DFT results

When a Ga atom (bonded to 4 O; 2.84 Å from the defect) at an O vacancy (charge +2; the missing O was bonded to 3 Ga; nearest metals Ga at 2.1 Å, Ga at 2.1 Å, Ga at 2.6 Å, Ga at 2.8 Å and Zn at 2.9 Å) in amorphous oxide of Ga and Zn in the atomic ratio 2:1 is calculated with LAK on r2SCAN geometries (remark: such values missed their lab check; a learned potential made the glass), the gallium-71 quadrupolar coupling C_Q is -18.5 MHz. When a Ga atom (bonded to 4 O; 3.56 Å from the defect) at an O vacancy with one H 3.2 Å away (charge -1; as H on metal; the missing O was bonded to 3 In and 1 Ga; the metals nearest to the vacant site are Ga at 1.7 Å, In at 1.8 Å, In at 2.5 Å, Ga at 3.6 Å and Ga at 3.7 Å) in amorphous oxide of In and Ga in the atomic ratio 1:1 is calculated with DFT (r2SCAN) (remark: such values missed their lab check; a learned potential made the glass; metals trap two of the electrons, and in HSE06 such forms are almost never as stable as charge +1), the gallium-71 quadrupolar coupling C_Q is 10.4 MHz and the η<sub>Q</sub> is 0.75. When a Ga atom (bonded to 4 O; 3.05 Å from the defect) at an O vacancy with one H 3.2 Å away (charge -1; as H on metal; the missing O was bonded to 3 Ga; the metals nearest to the vacant site are Ga at 1.6 Å, In at 1.8 Å, Ga at 2.1 Å, Ga at 3.1 Å and Ga at 3.4 Å) in amorphous oxide of In and Ga in the atomic ratio 1:5 is calculated with LAK on r2SCAN geometries (remark: such values missed their lab check; a learned potential made the glass; metals trap two of the electrons, and in HSE06 such forms are almost never as stable as charge +1), the gallium-71 quadrupolar coupling C_Q is -24.0 MHz. When a Ga atom (bonded to 4 O; 2.89 Å from the defect) at interstitial H (charge -1; as H on metal; nearest metals Ga at 1.6 Å, In at 1.9 Å, Ga at 2.9 Å, In at 3.3 Å and Ga at 3.4 Å) in a-InGaZnO (In:Ga:Zn = 2:3:1) is calculated with HSE06 on r2SCAN geometries (remark: such values missed their lab check; a learned potential made the glass; usually not the lowest form at this charge; includes a lasting rearrangement of the glass), the gallium-71 quadrupolar coupling C_Q is 16.7 MHz. When a Ga atom (bonded to 5 O; 3.66 Å from the defect) at an O vacancy holding one H (charge -1; as H on metal; the missing O was bonded to 2 In and 1 Zn; nearest metals In at 1.5 Å, In at 1.8 Å, Zn at 2.1 Å, Ga at 3.3 Å and Zn at 3.5 Å) in low-density non-crystalline InGaZnO<sub>4</sub> (mass density 5.24 g/cm³) is calculated with DFT (r2SCAN) (remark: such values missed their lab check; a learned potential made the glass; it may ionize in a larger cell; metals trap two of the electrons, and in HSE06 such forms are almost never as stable as charge +1), the gallium-71 quadrupolar coupling C_Q is 13.8 MHz and the η<sub>Q</sub> is 0.82. We ran DFT (r2SCAN) on a Ga atom (bonded to 4 O; 3.61 Å from the defect) at an O vacancy holding one H (charge -1; as H on metal; the missing O was bonded to 2 Ga; nearest metals Ga at 1.4 Å, Ga at 1.7 Å, Ga at 2.6 Å, In at 2.9 Å and In at 3.5 Å) in amorphous In-Ga oxide (In:Ga = 1:2) (remark: such values missed their lab check; a learned potential made the glass; metals trap two of the electrons, and in HSE06 such forms are almost never as stable as charge +1) and found that its gallium-71 quadrupolar coupling C_Q is 14.3 MHz and its η<sub>Q</sub> is 0.54. We ran DFT (r2SCAN) on a Ga atom (bonded to 4 O; 3.96 Å from the defect) at an O vacancy holding one H (charge +1; as H on metal; the missing O was bonded to 3 Ga; nearest metals Ga at 1.8 Å, Ga at 2.3 Å, Ga at 3.1 Å, Zn at 3.1 Å and Ga at 3.5 Å) in amorphous oxide of Ga and Zn in the atomic ratio 5:1 (remark: such values missed their lab check; a learned potential made the glass; the sign means little, as η is near 1) and found that its gallium-71 quadrupolar coupling C_Q is 19.4 MHz and its η<sub>Q</sub> is 0.99. We ran HSE06 on r2SCAN geometries on a Ga atom (bonded to 5 O; 2.92 Å from the defect) at interstitial H (charge -1; as a hydroxyl; nearest metals Ga at 2.3 Å, Ga at 2.5 Å, Ga at 2.5 Å, Ga at 2.9 Å and In at 3.3 Å) in a-InGaZnO (In:Ga:Zn = 1:4:1) (remark: such values missed their lab check; a learned potential made the glass; metals trap two of the electrons, and in HSE06 such forms are almost never as stable as charge +1; includes a lasting rearrangement of the glass) and found that its gallium-71 quadrupolar coupling C_Q is -20.6 MHz. We ran HSE06 on r2SCAN geometries on a Ga atom (with a share of the trapped electrons; neighbours O at 1.87, 1.90 and 1.97 Å; nearest metal Ga at 2.49 Å; 1.63 Å from the defect) at an O vacancy (charge 0; the missing O was bonded to 2 Ga; nearest metals Ga at 1.4 Å, Ga at 1.6 Å, Ga at 2.7 Å, Ga at 3.6 Å and Ga at 3.6 Å) in amorphous-phase Ga<sub>2</sub>O<sub>3</sub> (remark: such values missed their lab check; a learned potential made the glass; the sign means little, as η is near 1) and found that its gallium-71 quadrupolar coupling C_Q is 27.8 MHz and its η<sub>Q</sub> is 0.99. We ran DFT (r2SCAN) on a Ga atom (bonded to 5 O; 3.21 Å from the defect) at an O vacancy holding two H (charge +2; as one H on metal and a hydroxyl; the missing O was bonded to 2 In, 1 Ga and 1 Zn; nearest metals Zn at 1.8 Å, Ga at 1.9 Å, In at 2.8 Å, In at 2.8 Å and In at 3.2 Å) in a-InGaZnO (In:Ga:Zn = 3:2:1) (remark: such values missed their lab check; a learned potential made the glass) and found that its gallium-71 quadrupolar coupling C_Q is -29.1 MHz and its η<sub>Q</sub> is 0.61. When a Ga atom (bonded to 4 O; 3.62 Å from the defect) at an O vacancy holding one H (charge -1; as H on metal; the missing O was bonded to 1 In, 1 Ga and 1 Zn; nearest metals Zn at 1.7 Å, Ga at 1.9 Å, In at 2.6 Å, Ga at 3.0 Å and Ga at 3.4 Å) in a-InGaZnO (In:Ga:Zn = 1:2:1) is calculated with LAK on r2SCAN geometries (remark: such values missed their lab check; a learned potential made the glass; it may ionize in a larger cell; metals trap two of the electrons, and in HSE06 such forms are almost never as stable as charge +1; the sign means little, as η is near 1), the gallium-71 quadrupolar coupling C_Q is 11.3 MHz. When a Ga atom (bonded to 4 O at 1.80 to 1.87 Å) in a-InGaZnO (In:Ga:Zn = 10:1:1) (melt-quench model no. 6, without defects) is calculated with r2SCAN with semicore states (remark: such values missed their lab check; a learned potential made the glass), the gallium-71 quadrupolar coupling C_Q is 16.7 MHz. We ran DFT (r2SCAN) on a Ga atom (bonded to 4 O; 3.21 Å from the defect) at an O vacancy (charge 0; the missing O was bonded to 3 In; nearest metals In at 1.9 Å, In at 2.0 Å, In at 2.6 Å, Ga at 2.7 Å and Ga at 3.2 Å) in a-InGaZnO (In:Ga:Zn = 2:1:3) (remark: such values missed their lab check; a learned potential made the glass) and found that its gallium-71 quadrupolar coupling C_Q is -22.0 MHz and its η<sub>Q</sub> is 0.75.